1. ordered Zr₀.₅Ti₀.₅N(10-10) slab (R-3m, #166), film thickness 4.5 Å: DFT (LDA) average distance from each atom to its closest neighbor 1.981 Å, vertical distance between the film's topmost and bottommost nuclei 3.371 Å, minimum atomic pair distance r_min 1.881 Å